Calculated properties

HSE06 predicts that carbon interstitial near the heterointerface of an amorphous HfO₂ film on amorphous InGaZn₄O₇ (1.1 Å into the amorphous InGaZn4O7 from interface 2, bonded to 3 O at charge +4, bonded to 1 In + 2 O at charge 0) (remark: one site in one model; one charge is only metastable; the glass itself may hold the carrier; includes a wider rearrangement of the stack; the defect moves or rebonds away from this site; not converged with the cell's size; an unsure charge correction; its depth differs with its charge; this method missed its lab check; includes rebonding) has a mass-weighted atomic displacement on charge capture or emission, ΔQ (+4/0) of 46.0 amu^½ Å.

r²SCAN gives an O atom (bonded to 2 In and 1 Ga; 3.46 Å from the defect) at an O vacancy holding two H (charge 0; as one H on metal and a hydroxyl; the missing O was bonded to 2 In and 1 Ga; nearest metals Ga at 1.9 Å, In at 2.3 Å, In at 2.5 Å, Zn at 3.2 Å and Zn at 3.8 Å) in amorphous InGaZnO_x (In/Ga/Zn molar ratio 5/1/6) (remark: not checked against measurements; a learned potential made the glass; it may ionize in a larger cell; with the core hole its sign may differ) an initial-state ΔBE(O 1s) vs. the O mean in the defect-free film of 0.29 eV and an initial-state O 1s core-level binding energy shift relative to the same atom in the defect-free structure of 0.33 eV.

r²SCAN gives a Ga atom (bonded to 4 O; 3.98 Å from the defect) at interstitial H (charge -1; as H on metal; nearest metals Ga at 1.7 Å, In at 2.1 Å, Zn at 3.5 Å, Ga at 3.6 Å and Ga at 3.8 Å) in amorphous In-Ga-Zn oxide (In:Ga:Zn = 1:2:1) (remark: not checked against measurements; a learned potential made the glass; usually not the lowest form at this charge; includes a lasting rearrangement of the glass; without the cell's charged background, about 0.2 eV higher per unit of positive charge; with the core hole its sign may differ) an initial-state ΔBE(Ga 1s) vs. the Ga mean in the defect-free film of -0.23 eV and an initial-state Ga 1s core-level binding energy shift relative to the same atom in the defect-free structure of 0.32 eV.

binary-encounter-Bethe (BEB) theory on G0W0 levels//ωB97X-D3(BJ) predicts that gaseous La(OMe)3 (name: trimethoxolanthanum) (remark: not checked against measurements) has a Maxwellian electron-impact ionization rate coefficient at Te = 2 eV of 7.1e-16 m³/s, a Maxwellian electron-impact ionization rate coefficient at Te = 3 eV of 5.2e-15 m³/s, a Maxwellian electron-impact ionization rate coefficient at Te = 5 eV of 3.1e-14 m³/s and a Maxwellian electron-impact ionization rate coefficient at Te = 10 eV of 1.5e-13 m³/s.

DD-RSH-CAM predicts that Al-site Nb in AlSb (aluminium antimonide) (remark: a charge may not be stable; a further charge may be stable) has a lowest stable charge state of -2 e.

LDA + Kubo-Greenwood on PBEsol geometries predicts that randomly distributed substitutional Pd on W sites in W (wolfram) in Im3̄m, #229 (12.0 defects per 100 lattice sites, static lattice, directionally averaged) has a residual resistivity ρ0 of 64.5 micro-ohm cm and a residual electrical resistivity normalized by defect concentration of 5.4 μΩ cm per % of sites.

GGA-PBEsol gives a single Hf adatom on Mg(0001) (remark: the same calculation in r2SCAN+rVV10 missed its lab check on barriers; a lower site may have been missed; the adatom is partly embedded, or the surface buckles under it) a lowest hopping diffusion barrier of 0.126 eV.

RPA@PBEsol//r2SCAN+rVV10 predicts that the reaction 1/2 H2(g) → H(surface) on monolayer-H-terminated 4H-SiC(0001̄), one H per surface C atom, after adsorbing 2.0 H per nm² (lateral cell area of 0.98 nm²) (remark: r2SCAN+rVV10 missed its lab check on metals; a rebuilt layer, which a real surface needn't reach; on the hexagonally stacked one of this polytype's two terraces) has a mean energy of reaction for building up this coverage from zero of 0.39 eV.

rev-vdW-DF2 predicts that SiH3SiHSiH3 adsorbed on Si-terminated NbSi2(10-12) precovered with 16.3 F per nm² (1.53 nm² cell) (remark: the surface itself rearranges; the layer rearranges into a lower form than its reference; the layer has a lower arrangement that the search missed; may include a further rebuilding of the surface) has a nearest-neighbour distance from adsorbate Si to surface Si of 2.37 Å, a maximum Si-H bond length within the adsorbate of 1.50 Å and a largest Si-Si bond length inside the adsorbate of 2.36 Å.

r²SCAN gives V_C near the interface of SiO₂ on polar 4H-SiC surfaces (interface model 3) (depth 3.2 Å in 4H-SiC from interface 2, C-face (0001̄) 4H-SiC/SiO₂, 4-fold Si-coordinated site) (remark: one site in one model; shallow levels aren't counted; a nearby site is lower; a lower state of another sort isn't counted; includes a wider rearrangement of the stack; the carrier is trapped on other atoms nearby; involves a charge that breaks a bond of the interface's own) an equilibrium charge state for EF = E_VBM of 4H-SiC of 2 e and a stable charge q for a Fermi energy at the 4H-SiC conduction-band edge of -2 e.

r²SCAN gives an O vacancy holding two H (charge +2) in amorphous In-Ga-O with In:Ga = 1:2 (remark: not checked against measurements; a learned potential made the glass; with the core hole its sign may differ; some sites aren't minima in HSE06; some sites include a lasting rearrangement of the glass) an initial-state O 1s ΔBE scatter (1σ) among 8 sites, each averaged over O within 4 Å of the defect excluding hydroxyl O, relative to the same atoms without the defect of 0.06 eV.

rev-vdW-DF2 gives the band of the antisymmetric N-H stretch of weakly hydrogen-bonded NH2 bonded to Si (3 modes per cell) at the reacting site before the step N-H* + Ru(EtCp)(dmpd) → N-Ru(EtCp)* + Hdmpd (dmpd = 2,4-dimethylpentadienyl) on NH₂/NH-terminated β-Si₃N₄(0001) (6.0 NH₂ nm⁻², 6.0 NH nm⁻²) (lateral cell size 1.5 nm²) a bond length averaged over the stretching bonds of 1.021 Å.

HISS gives Zn on Hf's site near the interface of amorphous HfO2 on amorphous InGaZnO4 (1.3 Å into the amorphous HfO2 from interface 2, at a site bonded to 6 O, Fermi level at the VBM of amorphous InGaZnO4, against hcp Zn and hcp Hf) (remark: one site in one model; includes a wider rearrangement of the stack; a hybrid's energy for a metal is a doubtful reference; not checked against measurements) a formation energy, charge state +2 of 4.97 eV, a formation energy, charge state +1 of 7.32 eV and a formation energy, charge state 0 of 9.29 eV.

r2SCAN on HSE06 geometries gives a defect pair of N-site S and Al-site Mg in AlN (aluminium nitride) (charge +1, spin 1/2, about Cs symmetry, nucleus: N with 4 Al at 1.87 to 1.90 Å, 2.92 Å from the atom with the most spin, mean of 2 alike) (remark: in a test radical the isotropic part was over 25% off the all-electron value) a ¹⁴N isotropic hyperfine coupling constant of 2.71 MHz and a dipolar hyperfine coupling T of ¹⁴N (A∥ = A_iso + 2T) of 2.83 MHz.

r2SCAN+rVV10 gives monoclinic (P21/c) Hf0.5Zr0.5O2 with Ga on 3.12% of the cation sites and P on 3.12% of the cation sites (stress-free, one quasi-random Hf15Zr15GaPO64 cell) a mean Bader charge on Ga atoms of 2.03 e, a mean Bader charge on Hf atoms of 2.72 e, a mean Bader charge on Zr atoms of 2.68 e, a mean Bader charge on P atoms of 3.86 e and a mean Bader charge on O atoms of -1.36 e.

r2SCAN+rVV10 gives the reaction O-SiHMe(OEt)* + O3 → O-SiH(OEt)(OOOMe)* (oxidant's insertion; following O-H* + SiHMe(OEt)2 → O-SiHMe(OEt)* + EtOH; the grafted Si is bonded to one O of the surface) on hydroxylated (101) surface of α-cristobalite SiO₂, 4.9 OH nm⁻², all single silanols (1.63 nm² slab cell) (remark: not checked against measurements) an adsorption energy before reaction (negative if bound) of -0.30 eV, an overall reaction energy, from the separated reactants to the product of -2.92 eV and a reaction energy relative to the separated reactants, product at the best site found of -3.01 eV.

PBE0-D3(BJ)//ωB97X-D3(BJ) predicts that an intermediate of the gas-phase oxidative addition CoCl2 + N2H4 → Co(NH2)2Cl2 (quartet, with both the old and the new bonds) (remark: not checked against measurements) has an enthalpy change from the free reactants at 298 K of -117.4 kJ mol⁻¹.

HSE06 gives H_i at the Si₃N₄/Al₀.₂₅Ga₀.₇₅N interface for both polarities of Al₀.₂₅Ga₀.₇₅N (within amorphous Si₃N₄, 0.1 Å from interface 2, where it meets the (0001̄) nitrogen face of Al₀.₂₅Ga₀.₇₅N, attached to 1 N at charge +1 versus 1 Si at charge -1) (remark: one site in one model; a metastable level; the H stays a proton, with its electrons on the stack's own atoms; this method missed its lab check) an energy of the +1/0 transition level relative to the valence-band edge of Al₀.₂₅Ga₀.₇₅N of 3.69 eV, an Ec − E(+1/0), Al₀.₂₅Ga₀.₇₅N of 0.03 eV, a thermodynamic transition level ε(+1/0) relative to the valence band maximum of amorphous Si₃N₄ of 3.19 eV, a conduction band minimum of amorphous Si₃N₄ minus the (+1/0) charge transition level of 1.25 eV, an energy of the 0/-1 transition level relative to the valence-band edge of Al₀.₂₅Ga₀.₇₅N of 2.68 eV and an Ec − E(0/-1), Al₀.₂₅Ga₀.₇₅N of 1.04 eV.

PBEsol on HSE06 geometries gives a defect pair of La-site Si and O-site N in hexagonal lanthanum sesquioxide in P3̄m1, #164 (charge -1, spin 1/2, on the O site with 4 La at a mean 2.39 Å, about C1 symmetry, nucleus: Si with 3 O at 1.67 to 1.71 Å, 1 N at 1.70 Å and 1 La at 3.16 Å, part of the defect, 3.92 Å from the atom with the most spin) (remark: this charge is never the stable one; the cell is far too small for this state; the isotropic part lacks core polarization) a Si-29 contact hyperfine constant of -15.0 MHz and an anisotropic part b of the silicon-29 hyperfine interaction (where A∥ = a + 2b) of -0.31 MHz.

PBEsol on HSE06 geometries gives Ti on Hf's site next to a vacancy of Hf in HfSiO4 in I41/amd (charge -1, spin 1/2, about C1 symmetry, nucleus: Ti with 7 O at 1.81 to 2.15 Å, part of the defect, 4.0 Å from the atom with the most spin) (remark: this charge is never the stable one) a spin-up minus spin-down electron count in the atom's Voronoi cell of -0.001 electrons.

rev-vdW-DF2 on r2SCAN+rVV10 geometries predicts that the reaction Si-C + H2S → Si-SH + H-C of one molecule with one Si-C bond in amorphous SiOCN network in which 11% of the atoms are hydrogen (simulation cell Si₄₀O₄₀N₁₈C₁₀H₁₄) (minimum over the sampled bonds of this type) (remark: the same calculation in r2SCAN+rVV10 missed its lab check on reaction energies; the glass is a bond-switching model; includes a lasting rearrangement of the glass) has an energy change on reaction, starting from the free gas and the gas-free glass (negative when favoured) of -2.02 eV.

r2SCAN ΔSCF on r2SCAN+rVV10 geometries predicts that a C atom (bonded to 2 H, N and C) of intact adsorbed (3-aminopropyl)triethoxysilane on O(2×2)/Ru(0001) surface with hcp-site O at 1/4 ML coverage (adsorbed at an areal density of 0.57/nm²) (remark: not checked against measurements) has a core-level C 1s binding-energy shift (relative to C bonded to 2 H, N and C in gaseous APTES, after adding the adsorbate-free surface's work function) of 0.17 eV, an initial-state part of the C 1s shift (relative to C bonded to 2 H, N and C in gaseous APTES, after adding the adsorbate-free surface's work function) of 2.06 eV and a final-state (screening) part of the C 1s shift (relative to C bonded to 2 H, N and C in gaseous APTES, after adding the adsorbate-free surface's work function) of -1.89 eV.

rev-vdW-DF2 gives subsurface fluorine occupying an interstitial position in Mo(111) (F in its lowest-energy position at 2.15–4.3 Å depth, 1.9 atoms nm⁻²) a smallest of the three fluorine vibration frequencies in the rigid-lattice approximation of 341 cm-1, a median of the three fluorine vibration frequencies in the rigid-lattice approximation of 500 cm-1 and a F vibrational frequency (highest of three modes, frozen lattice) of 549 cm-1.

r2SCAN + Landauer transport predicts that Ta at the Σ9 (221)[1-10] symmetric tilt grain boundary in fcc Rh (substituting for Rh, 4.62 solute atoms per nm²) (remark: this method missed its lab check on pure metals' clean boundaries; may not be converged) has an increase in resistance-area product over the clean boundary of 0.236 fΩ m², an areal resistance of 0.640 fΩ m², an electron reflection coefficient R (mean) of 59.1 % and an area-normalised Landauer conductance, G/A of 0.9234 ×10¹⁵ S/m².